First-principles data

WC run on BiSbSeTe2, sheet finished: lowest q = 0 optical phonon frequency ν_opt (minus sign if imaginary) = 44.39 cm-1